According to transition-state theory on HSE06-D3(BJ)//r2SCAN+rVV10 (no better than guessing on published processes), the initial uptake of MoO2Br2 with no inhibitor on amorphous MoO3 with 4.1 OH per nm² (a model of molybdenum's native oxide) versus amorphous SiO2 with 4.1 OH per nm² (precursor at 10 Pa) (remark: r2SCAN+rVV10 missed its lab check on sticking probabilities; first steps on ideal surfaces, not a film's selectivity; one patch of a glass that a learned potential made; the limits are for a further step that takes 1 s or no time; the slab has a lower form; this approach missed its lab check on selectivity; uptake on oxidised Mo is rough) has a lower limit of log10 of the uptake rate on oxidised Mo over that on SiO2 (250 °C) of -5.1, a lower limit of log10 of the uptake rate on oxidised Mo over that on SiO2 (400 °C) of -3.9, a lower limit of log10 of the uptake rate on oxidised Mo over that on SiO2 (550 °C) of -3.1, a upper limit of log10 of the uptake rate on oxidised Mo over that on SiO2 (250 °C) of 1.0, a upper limit of log10 of the uptake rate on oxidised Mo over that on SiO2 (400 °C) of 0.9 and a upper limit of log10 of the uptake rate on oxidised Mo over that on SiO2 (550 °C) of 0.8.